First-principles data

| crystal | symmetry | system | theory | remark | quadrupole coupling eQVzz/h of ⁹¹Zr [MHz] |
|---|---|---|---|---|---|
| monoclinic ZrO2 | P21/c, No. 14 | Cl_O-H_i pair, charge +1, spin 1/2, on the O site with 3 Zr at a mean 2.09 Å, about C1 symmetry, nucleus: Zr with 6 O at 2.11 to 2.27 Å and 1 Cl at 2.44 Å, with the most spin | r2SCAN on HSE06 geometries | not checked against measurements; this charge is never the stable one | -35.5 |